formula; space group; system; method; remark; result
Ga3Zr5O; P63/mcm, No. 193; -; SOGGA; -; density of states within about 0.4 eV of the Fermi level 0.624 states/eV per atom
NbTa3C2N2; P3m1, No. 156; neutral C_{N} (next to 4 Ta), cell size N_atoms = 32; PBEsol; -; density of states within about 0.4 eV of the Fermi level 0.573 states/eV per atom
Sn4NbTa; I4/mcm, No. 140; -; MS-PBEl; -; density of states within about 0.4 eV of the Fermi level 0.569 states/eV per atom
TiZr5BSb2; Amm2, No. 38; -; r2SCAN; -; "density of states within about 0.4 eV of the Fermi level 0.443 states/eV per atom; energy of mixing from Ti6BSb2 and Zr6BSb2 in the P-62m structure -7.214 meV/atom"
Zn3Au4Sc; P4/mmm, No. 123; -; HSE06; -; density of states within about 0.4 eV of the Fermi level 0.296 states/eV per atom
Al6Ga2Sr; P4/mmm, No. 123; neutral V_{Ga}, cell size N_atoms = 36; r2SCAN; doubtful; density of states within about 0.4 eV of the Fermi level 0.374 states/eV per atom
Hf5Te4; I4/m, No. 87; -; r2SCAN+SOC; -; density of states within about 0.4 eV of the Fermi level 0.555 states/eV per atom
Nb2Ge; I4/mcm, No. 140; -; r2SCAN; -; density of states within about 0.4 eV of the Fermi level 0.671 states/eV per atom